Computed values

At the r²SCAN-D4/SMD//B3LYP-D4 level, the aqueous cleavage of the Si-N bond of Si(OH)2-NH in the ring Si(OH)2NH(SiH2NH) (a cluster model of silicon nitride) by HF with H3O⁺ (3 further explicit waters, etchant at 1 mol/L, its parts already together, an alternative to the lowest path found, associative path) (remark: this method missed its lab check; rough, as a constrained structure stands in for a saddle; ωB97M-V's Si-N barriers are far below those from measured etch rates) shows a Gibbs energy barrier at 25 °C (largest rise from the reactants or any minimum reached first) of 13.1 kJ/mol.

According to ωB97M-V/C-PCM//B3LYP-D4, the wet-etch reaction in which aqueous HF2⁻ breaks the Si-Si bond of silicon modeled as a SiH2(OH)-SiF3 cluster (associative pathway, 3 additional explicit waters, etchant concentration 1 mol/L) (remark: this method missed its lab check) has a Gibbs energy barrier at 25 °C (largest rise from the reactants or any minimum reached first) of 20.5 kJ/mol and a log10 of the Eyring rate per bond in s⁻¹ (25 °C, 1 mol/L of etchant) of 9.2.

At the LC-ωPBE-D3(BJ)/SMD//B3LYP-D4 level, hydrolytic scission, facilitated by aqueous H3PO4, of the silicon–nitrogen bond in SiH2(NH2)-NHSiH3 (a cluster representing hydrogen-rich nitride or polysilazane) (associative pathway, 3 additional explicit waters, etchant concentration 1 mol/L) (remark: this method missed its lab check; probably overstates the barrier, as another protonated group would leave first; ωB97M-V's Si-N barriers are far below those from measured etch rates) shows a Gibbs energy barrier at 25 °C (largest rise from the reactants or any minimum reached first) of 37.1 kJ/mol and a log10 of the Eyring rate per bond in s⁻¹ (25 °C, 1 mol/L of etchant) of 6.3.

According to r²SCAN-D4/SMD//B3LYP-D4, the oxidation of the Ge-Si bond in the SiGe cluster model Ge(SiH3)2F-SiH3 by aqueous peracetic acid (3 extra explicit H2O, [etchant] = 1 M, multistep oxidation pathway) (remark: this method missed its lab check; ωB97M-V's barriers for Ge and SiGe are far above those from measured etch rates) has a Gibbs energy barrier at 25 °C (largest rise from the reactants or any minimum reached first) of 62.1 kJ/mol and a log10 of the Eyring rate per bond in s⁻¹ (25 °C, 1 mol/L of etchant) of 1.9.

At the DLPNO-CCSD(T)/CBS//B3LYP-D4 plus ωB97M-V/SMD solvation level, the aqueous cleavage of the Si-H bond of Si(OH)F2-H by F⁻ (3 further explicit waters, etchant at 1 mol/L, an alternative to the lowest path found, associative path) (remark: this method missed its lab check) shows a Gibbs energy barrier at 25 °C (largest rise from the reactants or any minimum reached first) of 110.9 kJ/mol.

At the DLPNO-CCSD(T)/CBS//B3LYP-D4 plus ωB97M-V/SMD solvation level, the wet-etch step in which aqueous OH⁻ cleaves the Si-Si bond of SiH2-SiH2 in the SiH2(SiH2)3 ring representing amorphous silicon (with 3 extra water molecules treated explicitly, 1 mol L⁻¹ etchant, direct pathway involving no adduct) (remark: this method missed its lab check) shows a Gibbs energy barrier at 25 °C (largest rise from the reactants or any minimum reached first) of 57.4 kJ/mol and a log10 of the Eyring rate per bond in s⁻¹ (25 °C, 1 mol/L of etchant) of 2.7.

According to r²SCAN-D4/SMD//B3LYP-D4, the aqueous reaction between the F⁻ anion and Si(OH)3-CH2SiH3 (a cluster analogue of SiC or SiCO) that breaks the Si–C linkage (associative pathway, 4 additional explicit waters, etchant concentration 1 mol/L) (remark: this method missed its lab check) has a Gibbs energy barrier at 25 °C (largest rise from the reactants or any minimum reached first) of 125.5 kJ/mol and a log10 of the Eyring rate per bond in s⁻¹ (25 °C, 1 mol/L of etchant) of -9.2.

At the ωB97M-V/SMD//B3LYP-D4 level, the aqueous cleavage of the Si-O bond of Si(CH3)-O at a corner of the cage Si4O6, whose other corners bear H (a cluster model of a low-k organosilicate) by water (helped by H3PO4) (with 3 extra water molecules treated explicitly, 1 mol L⁻¹ etchant, direct pathway involving no adduct) (remark: this method missed its lab check) shows a Gibbs energy barrier at 25 °C (largest rise from the reactants or any minimum reached first) of 76.5 kJ/mol, a log10 of the Eyring rate per bond in s⁻¹ (25 °C, 1 mol/L of etchant) of -0.6 and a log10 of the second-order Eyring rate constant per bond in L mol⁻¹ s⁻¹ (25 °C, dilute limit) of -0.6.

At the r²SCAN-D4/SMD//B3LYP-D4 level, the aqueous cleavage of the Si-O bond of SiF3-OSi(OH)3 (a cluster model of SiO2) by OH⁻ with N(CH3)4⁺ (3 further explicit waters, etchant at 1 mol/L, its parts already together, an alternative to the lowest path found, associative path) (remark: this method missed its lab check) shows a Gibbs energy barrier at 25 °C (largest rise from the reactants or any minimum reached first) of 59.3 kJ/mol.

According to r²SCAN-D4/SMD//B3LYP-D4, the aqueous cleavage of the Ge-O bond of Ge(OGeH3)(OH)2-OGeH3 (a cluster model of GeO2) by HF (3 further explicit waters, etchant at 1 mol/L, associative path) (remark: this method missed its lab check) has a Gibbs energy barrier at 25 °C (largest rise from the reactants or any minimum reached first) of 31.9 kJ/mol and a log10 of the Eyring rate per bond in s⁻¹ (25 °C, 1 mol/L of etchant) of 7.2.

According to ωB97M-V/C-PCM//B3LYP-D4, the aqueous cleavage of the Si-N bond of Si(NH2)F2-N(SiH3)2 (a cluster model of silicon nitride) by HF (3 further explicit waters, etchant at 1 mol/L, associative path) (remark: this method missed its lab check; ωB97M-V's Si-N barriers are far below those from measured etch rates) has a Gibbs energy barrier at 25 °C (largest rise from the reactants or any minimum reached first) of 42.1 kJ/mol and a log10 of the Eyring rate per bond in s⁻¹ (25 °C, 1 mol/L of etchant) of 5.4.

According to ωB97M-V/SMD//B3LYP-D4, the aqueous-phase scission of the Si-C linkage by H3PO4 in the Si(OSiH3)3-CH3 cluster representing a low-κ SiCOH dielectric (with 3 extra water molecules treated explicitly, 1 mol L⁻¹ etchant, direct pathway involving no adduct) (remark: this method missed its lab check) has a Gibbs energy barrier at 25 °C (largest rise from the reactants or any minimum reached first) of 194.0 kJ/mol, a log10 of the Eyring rate per bond in s⁻¹ (25 °C, 1 mol/L of etchant) of -21.2 and a log10 of the second-order Eyring rate constant per bond in L mol⁻¹ s⁻¹ (25 °C, dilute limit) of -21.2.

According to r²SCAN-D4/SMD//B3LYP-D4, OH⁻-mediated Si–N bond breaking in the Si(OH)2F-NHSiH3 cluster model of silicon nitride in water (associative pathway, 3 additional explicit waters, etchant concentration 1 mol/L) (remark: this method missed its lab check; ωB97M-V's Si-N barriers are far below those from measured etch rates) has a Gibbs energy barrier at 25 °C (largest rise from the reactants or any minimum reached first) of 49.8 kJ/mol and a log10 of the Eyring rate per bond in s⁻¹ (25 °C, 1 mol/L of etchant) of 4.1.

According to LC-ωPBE-D3(BJ)/SMD//B3LYP-D4, the aqueous oxidation of the In-P bond of In(OH)2(H2O)-PH2 (a cluster model of InP) by HO2⁻ (3 further explicit waters, etchant at 1 mol/L, multistep oxidation) (remark: this method missed its lab check; B3LYP-D4 and ωB97M-V disagree, so the saddle may be misplaced; the metal has fewer neighbors than in many solids, so may react far more easily than its film; the metal may hold too few waters; ωB97M-V's barriers on metals are below measured ones) has a Gibbs energy barrier at 25 °C (largest rise from the reactants or any minimum reached first) of 131.5 kJ/mol and a log10 of the Eyring rate per bond in s⁻¹ (25 °C, 1 mol/L of etchant) of -10.2.

At the LC-ωPBE-D3(BJ)/SMD//B3LYP-D4 level, the aqueous oxidation of the Si-Si bond of Si(OSiH3)(SiH3)2-SiH3 (a cluster model of silicon under its native oxide) by HO2⁻ (3 extra explicit H2O, [etchant] = 1 M, multistep oxidation, not the lowest path found) (remark: this method missed its lab check) shows a Gibbs energy barrier at 25 °C (largest rise from the reactants or any minimum reached first) of 36.0 kJ/mol.

At the r²SCAN-D4/SMD//B3LYP-D4 level, the aqueous cleavage of the Si-N bond of Si(OSi(OH)3)(OH)2-NHSiH3 (a cluster model of nitride with silica on it) by water (microsolvated by 3 additional waters, in pure water, associative channel) (remark: this method missed its lab check; ωB97M-V's Si-N barriers are far below those from measured etch rates) shows a Gibbs energy barrier at 25 °C (largest rise from the reactants or any minimum reached first) of 69.9 kJ/mol and a log10 of the Eyring rate per bond in s⁻¹ (25 °C, in pure water) of 0.5.